Q: What does PBEsol on HSE06 geometries give for the point defect Au_Al in wurtzite AlN (charge -1, spin 1/2, about C3v symmetry, nucleus: N with 3 Al at 1.86 Å and 1 Au at 2.15 Å, 2.15 Å from the atom with the most spin)?
A: The ¹⁴N Fermi contact hyperfine constant is 16.2 MHz, the nitrogen-14 anisotropic hyperfine parameter (A∥ − a)/2 is 13.3 MHz, the e²Qq/h (¹⁴N) is 3.36 MHz and the atomic spin population (Voronoi partitioning) is 0.269 electrons.

Task: estimate the r2SCAN on HSE06 geometries result for a nearest-neighbor Sc_Ga–Mn_Ga pair in wurtzite GaN (charge 0, spin 2, about Cs symmetry, nucleus: N with 3 Ga at 1.95 Å and 1 Mn at 2.04 Å, 2.04 Å from the atom with the most spin) (remark: in a test radical the isotropic part was over 25% off the all-electron value).
Answer: ¹⁴N Fermi contact hyperfine constant 5.18 MHz and nitrogen-14 anisotropic hyperfine parameter (A∥ − a)/2 0.77 MHz

Task: estimate the HSE result for the point defect Irᵢ in β-Si₃N₄ (P6₃/m, no. 176) (charge +1, spin 1, about S6 symmetry, nucleus: N with 3 Si at 1.73 to 1.74 Å, 3.29 Å from the atom with the most spin, mean of 6 alike).
Answer: ¹⁴N Fermi contact hyperfine constant -0.40 MHz, nitrogen-14 anisotropic hyperfine parameter (A∥ − a)/2 0.10 MHz, e²Qq/h (¹⁴N) -2.40 MHz, asymmetry of the EFG tensor 0.10, atomic spin population (Voronoi partitioning) -0.003 electrons and PAW-sphere p spin population of the atom -0.001 electrons

Task: estimate the r2SCAN on HSE06 geometries result for a nearest-neighbor Hᵢ–C_N pair in c-BN (charge -1, spin 1/2, about Cs symmetry, nucleus: N with 4 B at 1.55 to 1.57 Å, 2.54 Å from the atom with the most spin) (remark: this charge is never the stable one; in a test radical the isotropic part was over 25% off the all-electron value).
Answer: ¹⁴N Fermi contact hyperfine constant 9.46 MHz and nitrogen-14 anisotropic hyperfine parameter (A∥ − a)/2 0.65 MHz

Q: What does HSE give for a nearest-neighbor N_O–Al_Hf pair in HfO₂ (Pca2₁, no. 29) (charge +3, spin 1/2, on the O site with 3 Hf at a mean 2.10 Å, about C1 symmetry, nucleus: N with 2 O at 1.32 to 1.35 Å and 1 Al at 1.95 Å, part of the defect and with the most spin) (remark: the electron may be partly the host's own)?
A: The ¹⁴N Fermi contact hyperfine constant is 44.1 MHz, the nitrogen-14 anisotropic hyperfine parameter (A∥ − a)/2 is 35.5 MHz, the e²Qq/h (¹⁴N) is 4.80 MHz, the asymmetry of the EFG tensor is 0.48, the atomic spin population (Voronoi partitioning) is 0.582 electrons and the s-orbital spin population in the atom's PAW sphere is 0.022 electrons.

Task: estimate the DD-PBE0 on HSE06 geometries result for a nearest-neighbor N_O–Mg_Al pair in alpha-Al₂O₃ (R3̄c, no. 167) (charge +1, spin 1/2, about C1 symmetry, nucleus: N with 1 O at 1.42 Å, 2 Al at 1.93 to 2.06 Å and 1 Mg at 2.15 Å, part of the defect and with the most spin).
Answer: ¹⁴N Fermi contact hyperfine constant 34.2 MHz, nitrogen-14 anisotropic hyperfine parameter (A∥ − a)/2 40.5 MHz, e²Qq/h (¹⁴N) -7.67 MHz and atomic spin population (Voronoi partitioning) 0.760 electrons

Task: estimate the r2SCAN on HSE06 geometries result for a nearest-neighbor N_O–Al_Y pair in bixbyite Y₂O₃ (charge +2, spin 1/2, on the Y site with 6 O at a mean 2.28 Å, about C1 symmetry, nucleus: N with 1 O at 1.39 Å, 1 Al at 1.92 Å and 1 Y at 2.39 Å, part of the defect and with the most spin) (remark: in a test radical the isotropic part was over 25% off the all-electron value).
Answer: ¹⁴N Fermi contact hyperfine constant 54.5 MHz and nitrogen-14 anisotropic hyperfine parameter (A∥ − a)/2 39.5 MHz

Task: estimate the r2SCAN on HSE06 geometries result for a nearest-neighbor N_O–Ga_Hf pair in ordered Hf₀.₅Zr₀.₅O₂ (Pc, no. 7) (polar orthorhombic phase, Hf and Zr in alternate (001) planes, charge +3, spin 1/2, on the O site with 1 Hf and 2 Zr at a mean 2.11 Å, about C1 symmetry, nucleus: N with 2 O at 1.30 to 1.35 Å and 1 Ga at 1.93 Å, part of the defect and with the most spin) (remark: in a test radical the isotropic part was over 25% off the all-electron value).
Answer: ¹⁴N Fermi contact hyperfine constant 54.9 MHz and nitrogen-14 anisotropic hyperfine parameter (A∥ − a)/2 32.4 MHz

Task: estimate the HSE result for N on O's site next to interstitial H in MgO (Fm-3m) (charge -1, spin 1/2, about Cs symmetry, nucleus: N with 6 Mg at 2.03 to 2.06 Å, part of the defect, 3.43 Å from the atom with the most spin) (remark: this charge is never the stable one).
Answer: ¹⁴N Fermi contact hyperfine constant -0.30 MHz, nitrogen-14 anisotropic hyperfine parameter (A∥ − a)/2 0.07 MHz, e²Qq/h (¹⁴N) -0.04 MHz, atomic spin population (Voronoi partitioning) -0.001 electrons and PAW-sphere p spin population of the atom -0.001 electrons